DFT results

[r²SCAN] Ir8Pt (I4/mmm): mean density of states in a window of roughly ±0.4 eV centred on E_F = 0.971 states/eV per atom
[GGA-PBEsol] orthorhombic Mo2Ti3Si3 (#38): mean density of states in a window of roughly ±0.4 eV centred on E_F = 0.762 states/eV per atom
[HSE] monoclinic AuPd4Pt3 (#12), neutral Au-on-Pt antisite defect (next to 8 Pd and 4 Pt), 32-atom supercell: mean density of states in a window of roughly ±0.4 eV centred on E_F = 1.080 states/eV per atom
[HISS] Ba2PtCuZn6 (R-3m), Li substituting for Zn, 1 in 18: mean density of states in a window of roughly ±0.4 eV centred on E_F = 0.429 states/eV per atom
[MS1] trigonal Zn3Co2Hf3 (#157): mean density of states in a window of roughly ±0.4 eV centred on E_F = 0.646 states/eV per atom
[r2SCAN+SOC] Zr2TaSnSe8, sheet: mean density of states in a window of roughly ±0.4 eV centred on E_F = 0.222 states/eV per atom
[r²SCAN] cubic CuNi4Ta (#216), neutral missing Cu atom, 24-atom supercell: mean density of states in a window of roughly ±0.4 eV centred on E_F = 0.694 states/eV per atom
[HSE] monoclinic Ag6Pd2Pt (#12): mean density of states in a window of roughly ±0.4 eV centred on E_F = 0.211 states/eV per atom
[HSE03] Zr3Mo3N4 (R32), Ta substituting for Zr, 1 in 12: mean density of states in a window of roughly ±0.4 eV centred on E_F = 0.417 states/eV per atom
[r2SCAN+SOC] orthorhombic Pt5Mg2Sb (#55): mean density of states in a window of roughly ±0.4 eV centred on E_F = 0.354 states/eV per atom
[optB88-vdW] tetragonal AlNi4La2P3 (#115): mean density of states in a window of roughly ±0.4 eV centred on E_F = 0.582 states/eV per atom
[EV93] monoclinic Al6PtRh5 (#12), substitutional Sn on the Al site (next to 6 Al, 1 Pt and 7 Rh), 1/18 substitution: mean density of states in a window of roughly ±0.4 eV centred on E_F = 0.321 states/eV per atom
[r2SCAN+SOC] cubic PtTi3 (#223), substitutional Ca on the Ti site, 1/24 substitution: mean density of states in a window of roughly ±0.4 eV centred on E_F = 1.204 states/eV per atom
[r²SCAN] tetragonal Au3V (#139), substitutional Ni on the Au site (site 1 of 2), 1/24 substitution: mean density of states in a window of roughly ±0.4 eV centred on E_F = 0.699 states/eV per atom, spin polarization P close to the Fermi level = -1.60 %, M_tot per cell = 0.316 Bohr magnetons, maximum site-projected spin moment = 2.582 Bohr magnetons
[LDA] pyrite-type ruthenium oxide, substitutional Se on the Ru site, Se doping level: 25%: mean density of states in a window of roughly ±0.4 eV centred on E_F = 0.607 states/eV per atom
[optB88-vdW] cubic Zn3Pt (#221): mean density of states in a window of roughly ±0.4 eV centred on E_F = 0.295 states/eV per atom
[vdW-DF-C09] cubic Zr4N (#221), neutral missing Zr atom (12-fold site), 40-atom supercell: mean density of states in a window of roughly ±0.4 eV centred on E_F = 0.863 states/eV per atom
[HSE] rhombohedral Al3GaCo3 (#166), substitutional In on the Ga site, 1/4 substitution: mean density of states in a window of roughly ±0.4 eV centred on E_F = 0.265 states/eV per atom, spin polarization P close to the Fermi level = 22.17 %, M_tot per cell = 5.159 Bohr magnetons, maximum site-projected spin moment = 0.742 Bohr magnetons
[WC] La7Bi3N2 (I4/mmm), neutral Bi vacancy (12-fold site), 24-atom cell: mean density of states in a window of roughly ±0.4 eV centred on E_F = 0.894 states/eV per atom
[optB88-vdW] tetragonal Ag2YSi2 (#139), neutral interstitial N, 25-atom supercell: mean density of states in a window of roughly ±0.4 eV centred on E_F = 0.249 states/eV per atom
[optB86b-vdW] rhombohedral CuGeAsSe (#160), neutral Cu-on-As antisite defect, 28-atom supercell: mean density of states in a window of roughly ±0.4 eV centred on E_F = 0.252 states/eV per atom
[GGA-PBEsol] orthorhombic Rh2RuTa (#63): mean density of states in a window of roughly ±0.4 eV centred on E_F = 0.840 states/eV per atom, TaRh3–TaRu3 mixing energy (P63/mmc endmembers as reference) = -4.410 meV/atom
[AM05] monoclinic Al2AgBa (#12): mean density of states in a window of roughly ±0.4 eV centred on E_F = 0.697 states/eV per atom
[r2SCAN+SOC] 4H hexagonal elemental silver, Mg at a substitutional site (site 1 of 2), 1/48 substitution: mean density of states in a window of roughly ±0.4 eV centred on E_F = 0.254 states/eV per atom
[GGA-PBEsol] hexagonal GaNb2B (#194): mean density of states in a window of roughly ±0.4 eV centred on E_F = 0.303 states/eV per atom
[rSCAN] hexagonal PdSrP (#187), neutral interstitial H, 24-atom supercell (remark: doubtful): mean density of states in a window of roughly ±0.4 eV centred on E_F = 0.353 states/eV per atom
[HSE] Pd4Au3In2 (C2/m), neutral Pd vacancy (next to 6 Au, 3 In and 3 Pd), 36-atom cell: mean density of states in a window of roughly ±0.4 eV centred on E_F = 0.268 states/eV per atom
[r²SCAN] WRuNi2 (P4/mmm): mean density of states in a window of roughly ±0.4 eV centred on E_F = 0.715 states/eV per atom
[GGA-PBEsol] Fe5Ge3 (P63/mcm), Co substituting for Fe (8-fold site), 1 in 20: mean density of states in a window of roughly ±0.4 eV centred on E_F = 0.947 states/eV per atom, spin polarization P close to the Fermi level = -56.43 %, M_tot per cell = 33.12 Bohr magnetons, maximum site-projected spin moment = 2.027 Bohr magnetons
[BEEF-vdW] tetragonal GaInMg14 (#123), substitutional Li on the Ga site, 1/4 substitution (remark: doubtful): mean density of states in a window of roughly ±0.4 eV centred on E_F = 0.396 states/eV per atom
[HSE] trigonal Ag3MgCa2 (#164), substitutional Ta on the Ca site (site 2 of 3), 1/12 substitution: mean density of states in a window of roughly ±0.4 eV centred on E_F = 0.462 states/eV per atom
[GGA-PBEsol] hexagonal SnPdHf (#186), substitutional Sc on the Hf site, 1/12 substitution: mean density of states in a window of roughly ±0.4 eV centred on E_F = 0.256 states/eV per atom